Calculated properties

| crystal | space group | system | method | remark | result |
|---|---|---|---|---|---|
| ordered CaSnAs0.5P0.5 | P4mm, no. 99 | - | HSE06 | - | DOS within ~0.2 eV of E_F 0.201 states/eV per atom |
| Nb2NiAs | P21/m | (010) surface, 7.2 Å film | PBEsol | - | DOS within ~0.2 eV of E_F 0.958 states/eV per atom |
| CoNi2Si6 | C2/m | (100) surface, 7.6 Å film | PBEsol | - | DOS within ~0.2 eV of E_F 0.268 states/eV per atom |
| AlZn4Sc5 | P4/mmm, no. 123 | - | vdW-DF3-opt2 | - | DOS within ~0.2 eV of E_F 0.861 states/eV per atom |
| Al2InTi3(1 1 0) slab | P4/mmm, no. 123 | thickness t = 4.0 Å | r2SCAN | - | DOS within ~0.2 eV of E_F 2.001 states/eV per atom |
| AuF2 | Cmce | sheet, 4 layers | SOGGA | doubtful: the k-mesh, or the interpolation on it, may be too coarse | DOS within ~0.2 eV of E_F 0.414 states/eV per atom |
| HfTiCrN3(11-20) slab | P3m1, no. 156 | thickness t = 9.2 Å | PBEsol | not the ground state | DOS within ~0.2 eV of E_F 0.376 states/eV per atom; spin polarization P close to the Fermi level 10.04 %; maximum spin magnetic moment on a single atom 1.924 μ_B |
| Au3Sc4Ge(10-10) slab | R-3m, no. 166 | thickness t = 5.5 Å | r2SCAN | - | DOS within ~0.2 eV of E_F 0.659 states/eV per atom |
| Sn2AuCu2Ag(0 1 0) slab | Cmcm, no. 63 | thickness t = 6.3 Å | HSE06 | - | DOS within ~0.2 eV of E_F 0.243 states/eV per atom |
| Ca2Pd2Cu | - | (100) film, about 7 Å thick (on the ordered crystal's own axes), with Ba for the outermost Ca | PBEsol | - | DOS within ~0.2 eV of E_F 0.396 states/eV per atom |
| MnSeTe | P3m1 | sheet, 1 layer | SCAN+rVV10 | - | DOS within ~0.2 eV of E_F 0.361 states/eV per atom; spin polarization P close to the Fermi level 76.17 %; maximum spin magnetic moment on a single atom 3.542 μ_B |
| MoTa2N3(0 1 0) slab | Pmc2_1, no. 26 | thickness t = 8.9 Å | HSE06 | - | DOS within ~0.2 eV of E_F 0.464 states/eV per atom |
| TaHf2Se6 | R-3, no. 148 | 2D sheet, 3 layers thick | HSE06+D3(BJ) | - | DOS within ~0.2 eV of E_F 0.342 states/eV per atom |
| AgBiSTe | P4/nmm | - | MS1 | - | DOS within ~0.2 eV of E_F 0.102 states/eV per atom |
| TaNb2Ge2 | P4/mbm | (100) surface, 10.2 Å film | BEEF-vdW | - | DOS within ~0.2 eV of E_F 0.589 states/eV per atom |
| In2IrBa | Cmcm, no. 63 | - | HSE06 | - | DOS within ~0.2 eV of E_F 0.422 states/eV per atom |